First-principles data

Formula & Symmetry & System & Functional & Result \\
\hline
PbSrNa$_{2}$Br$_{6}$ & R3 & - & r2SCAN+rVV10+SOC & calculated E$_{g}$ (direct) 3.551 eV \\
CsBaF3 & R3c & - & PBE0+SOC & calculated E$_{g}$ (direct) 8.246 eV; shear modulus (VRH average) 11.66 GPa; aggregate Young's modulus Y (VRH) 30.99 GPa; C$_{11}$ 53.56 GPa; C$_{12}$ 29.02 GPa; C$_{13}$ 22.58 GPa \\
antiperovskite Ca3SnO & Pm-3m & -3% uniaxial strain along [111] & HSE06 & calculated E$_{g}$ (direct) 0.376 eV; elastic strain energy 8.421 meV/atom; σ$_{uniaxial}$ (tensile > 0) -4.053 GPa \\
HgMg$_{3}$S$_{4}$ & Cmmm & +3.6% shear strain between [100] and [010] & HSE06 & calculated E$_{g}$ (direct) 1.140 eV; elastic strain energy 3.438 meV/atom; shearing stress (τ) 1.651 GPa \\